First-principles data

Calculations on an adlayer of atomic Cl on Mo(321) (1.11 nm² cell) with r²SCAN+rVV10//rev-vdW-DF2 yield an average formation energy per adsorbate at a coverage of 12.6 nm⁻², relative to gas-phase Cl2 of -2.58 eV and an average formation energy per adsorbate at a coverage of 13.5 nm⁻², relative to gas-phase Cl2 of -2.44 eV.
Calculations on I/Ru(0001) adlayer system with atomic I (1.02 nm² cell) with rev-vdW-DF2 yield an average formation energy per adsorbate at a coverage of 1.0 nm⁻², relative to gas-phase I2 of -2.58 eV, an average formation energy per adsorbate at a coverage of 2.0 nm⁻², relative to gas-phase I2 of -2.58 eV, an average formation energy per adsorbate at a coverage of 2.9 nm⁻², relative to gas-phase I2 of -2.58 eV, an average formation energy per adsorbate at a coverage of 3.9 nm⁻², relative to gas-phase I2 of -2.57 eV, an average formation energy per adsorbate at a coverage of 4.9 nm⁻², relative to gas-phase I2 of -2.47 eV and an average formation energy per adsorbate at a coverage of 5.9 nm⁻², relative to gas-phase I2 of -2.32 eV.
With optB88-vdW//rev-vdW-DF2, we obtain for the SiF adsorbate layer on the mixed Si–Ti termination of C54 TiSi2(131) (axis convention a < b < c) (1.11 nm² cell) (remark: not checked against measurements; at best metastable in rev-vdW-DF2) an adsorbate formation energy, averaged over all adsorbates at 0.9/nm², with respect to HF(g), SiH4(g) and H2(g) of -1.90 eV.
Calculations on NH2 overlayer on tetragonal MoSi2(112) with Si termination (1.24 nm² cell) with optB88-vdW//rev-vdW-DF2 (remark: not checked against measurements; the surface itself rearranges) yield an average formation energy per adsorbate at a coverage of 4.8 nm⁻², relative to gas-phase NH3 and H2 of -0.92 eV, an average formation energy per adsorbate at a coverage of 6.5 nm⁻², relative to gas-phase NH3 and H2 of -0.87 eV, an average formation energy per adsorbate at a coverage of 8.1 nm⁻², relative to gas-phase NH3 and H2 of -0.81 eV, an average formation energy per adsorbate at a coverage of 9.7 nm⁻², relative to gas-phase NH3 and H2 of -0.72 eV, an average formation energy per adsorbate at a coverage of 12.9 nm⁻², relative to gas-phase NH3 and H2 of -0.55 eV and an average formation energy per adsorbate at a coverage of 13.7 nm⁻², relative to gas-phase NH3 and H2 of -0.48 eV.
With RPBE//rev-vdW-DF2, we obtain for the iridium (111) surface with adsorbed SiH (1.03 nm² cell) an average formation energy per adsorbate at a coverage of 1.0 nm⁻², relative to gas-phase SiH4 and H2 of -1.68 eV, an average formation energy per adsorbate at a coverage of 3.9 nm⁻², relative to gas-phase SiH4 and H2 of -1.59 eV, an average formation energy per adsorbate at a coverage of 5.8 nm⁻², relative to gas-phase SiH4 and H2 of -1.49 eV, an average formation energy per adsorbate at a coverage of 7.8 nm⁻², relative to gas-phase SiH4 and H2 of -1.39 eV, an average formation energy per adsorbate at a coverage of 9.7 nm⁻², relative to gas-phase SiH4 and H2 of -1.19 eV and an average formation energy per adsorbate at a coverage of 10.7 nm⁻², relative to gas-phase SiH4 and H2 of -1.07 eV.
With RPBE//rev-vdW-DF2, we obtain for the rhodium (111) surface with adsorbed NH (1.01 nm² cell) (remark: the surface itself rearranges) an average formation energy per adsorbate at a coverage of 11.9 nm⁻², relative to gas-phase NH3 and H2 of 1.04 eV and an average formation energy per adsorbate at a coverage of 12.9 nm⁻², relative to gas-phase NH3 and H2 of 1.14 eV.
With r²SCAN+rVV10//rev-vdW-DF2, we obtain for I-covered CoSi2(111) surface with Si termination (atomic I adlayer) (1.12 nm² cell) (remark: not checked against measurements) an average formation energy per adsorbate at a coverage of 0.9 nm⁻², relative to gas-phase I2 of -1.60 eV, an average formation energy per adsorbate at a coverage of 1.8 nm⁻², relative to gas-phase I2 of -1.60 eV, an average formation energy per adsorbate at a coverage of 2.7 nm⁻², relative to gas-phase I2 of -1.60 eV, an average formation energy per adsorbate at a coverage of 3.6 nm⁻², relative to gas-phase I2 of -1.60 eV, an average formation energy per adsorbate at a coverage of 4.5 nm⁻², relative to gas-phase I2 of -1.58 eV and an average formation energy per adsorbate at a coverage of 5.4 nm⁻², relative to gas-phase I2 of -1.52 eV.